Computed values

DFT (LDA) predicts that Ti2CSi (Imm2) has a calculated bandgap of 0.0 eV.
DFT (PBE) gives the TaCu (10-10) surface (R-3m) (5.7 Å thick layer) a work function Φ of 4.4 eV.
DFT (r2SCAN) predicts that the BaCd$_2$P$_2$ (11-20) surface (P-3m1) (4.5 Å thick layer) has a VBM depth below vacuum of 4.1 eV.
RPBE predicts that the point defect Ge$_{\mathrm{As}}$ in Nb$_2$AsP (Imm2) (x_Ge = 20%) (remark: doubtful) has an electronic DOS in a window of about ±0.4 eV centered on the Fermi energy of 0.347 states/eV per atom.
HSE06@PBE gives the (010) surface of LaSbO4 (Pbcn) (19.4 Å film) a calculated bandgap of 4.4 eV.
DFT (PBEsol) predicts that the tetragonal BaNi$_2$As$_2$ (100) surface (8.3 Å thick layer) has an electronic DOS in a window of about ±0.2 eV centered on the Fermi energy of 0.870 states/eV per atom.
DFT (PBE) gives the half-Heusler NiMnSb (110) surface (6.3 Å thick layer) a work function Φ of 4.4 eV.
hybrid DFT (HSE06) predicts that the SiS$_2$ (001) surface (Pa-3) (5.7 Å thick layer) (remark: doubtful: the cells may differ in a second way, such as a distortion that only some of them made, so their differences needn't come from the stated change) has a calculated smallest direct gap of 1.930 eV.
DFT (PBE) gives the CoPtSi$_2$ (001) surface (P2$_1$) (9.4 Å thick layer) an electronic DOS in a window of about ±0.2 eV centered on the Fermi energy of 0.612 states/eV per atom.
PET-MAD-S 1.6+D3(BJ) (machine-learned potential) predicts that Zn$_2$SeTe (P3m1) has a K$_0$ of 56 GPa.
revPBE predicts that Mg$_2$Zn$_2$S$_3$Se (P3m1) (remark: doubtful: it includes the strain energy of another functional's geometry) has a formation energy per atom of -1.0 eV/atom.
DFT (LDA) predicts that the P$_2$Te$_3$ (010) surface (Pnma) (5.8 Å thick layer) has an electron affinity of 4.7 eV.
PBEsol+D3 predicts that Mg6SiSnGe (Imm2) has a formation energy per atom of -0.2 eV/atom.
revTPSS gives the point defect V$_{\mathrm{O}}^{0}$ (site 1 of 4) in Mg$_5$ZnO$_6$ (P-6m2) (periodic cell with 36 atoms) a calculated largest spacing between adjacent energy levels near the Fermi level of 1.342 eV and a calculated E$_{gap}$ (HOMO-LUMO) of 0.782 eV.
AM05 gives the epsilon-TaN (10-10) surface (P-62m) (7.5 Å thick layer) (remark: doubtful: the k-mesh, or the interpolation on it, may be too coarse) an electronic DOS in a window of about ±0.2 eV centered on the Fermi energy of 0.375 states/eV per atom.
DFT (r2SCAN) gives the TiSiO$_4$ (100) surface (C2/m) (8.9 Å thick layer) an E$_{surf}$ of 1.1 J/m^2.
DFT (PBEsol) predicts that the InAl$_4$P$_2$As$_3$ (11-20) surface (R3m) (4.0 Å thick layer) has an E$_{surf}$ of 0.6 J/m^2.
DFT (PBEsol) gives the MgCdSe$_2$ (11-20) surface (P3m1) (6.4 Å thick layer) an electron affinity of 3.8 eV.
DFT (PBEsol) gives ScInAl2O6 (R3) a calculated bandgap of 3.4 eV.
HSE06@PBE predicts that the CsRbGeF$_6$ (110) surface (F-43m) (9.5 Å thick layer) has a calculated bandgap of 8.1 eV.
LAK predicts that a thin (110)-oriented layer of YScInN$_3$ (slab thickness of about 10 Å) has a calculated bandgap of 1.2 eV.
DFT (PBEsol) predicts that the point defect Li$_{\mathrm{i}}^{0}$ in frankdicksonite (BaF$_2$) (periodic cell with 24 atoms) has a maximum host-atom displacement of 0.405 angstrom.
DFT (PBE) gives the MgZnO$_2$ (010) surface (Cm) (6.5 Å thick layer) (remark: doubtful: it includes the strain energy of another functional's geometry) an E$_{surf}$ of 1.1 J/m^2.
hybrid DFT (HSE06) predicts that GeSi$_2$N$_4$ (P2$_1$/m) has a calculated smallest direct gap of 5.277 eV.
DFT (PBE) gives the PbSn$_4$Te$_5$ (110) surface (I4/mmm) (6.4 Å thick layer) an electron affinity of 3.4 eV.
hybrid DFT (HSE06) gives the (110) surface of PbSnTe2 (P4/mmm) (9.6 Å film) a VBM depth below vacuum of 4.4 eV.
SCAN predicts that the point defect O$_{\mathrm{F}}$ in Li$_3$FeF$_6$ (P-31m) (x_O = 5.56%) has a M$_{tot}$ per cell of 14 Bohr magnetons and a maximum spin magnetic moment on a single atom of 4.244 Bohr magnetons.
DFT (LDA) gives NbSe$_2$ (P6$_3$/mmc) (remark: doubtful: it includes the strain energy of another functional's geometry) a formation energy per atom of -0.9 eV/atom.
PET-OMat-S (machine-learned potential) predicts that the WC-type NbN (11-20) surface (7.4 Å thick layer) has an E$_{surf}$ of 2.7 J/m^2.
DFT (PBEsol) predicts that Cu4InGa3O8 (P2/m) has a K$_0$ of 157 GPa.
DFT (PBE) predicts that PdCuSiGe3 (R3m) has a volume per atom of 18 Å³/atom.
PBE0@PBE predicts that a nanosheet of BaSrF$_2$I$_2$ has a VBM depth below vacuum of 7.8 eV.